Calculated properties

compound & space group & system & theory & remark & result \\
\hline
lithium cyanide & Pnma, orthorhombic & (010) facet, film 9.1 angstroms in thickness & TASK & - & electron affinity χ 0.8 eV \\
MnFe3 & P63/mmc, hexagonal & Ru_Fe, 1 out of 18 & GGA-PBEsol & doubtful & ΔE_sub 0.3 eV \\
YNi2Sb2 & - & (100) thin film, ~9 Å thick, indexed on the ordered crystal's axes & HSE06 & - & calculated band gap Eg 0.0 eV \\
Sc3Hf2ZrN6 & C2/m & - & TM & doubtful: it includes the strain energy of another functional's geometry & ΔHf -2.0 eV/atom \\